Computed values

DFT-r2SCAN run on CaAg2Au3 (R3m, #160) finished: ΔHf = -0.39 eV/atom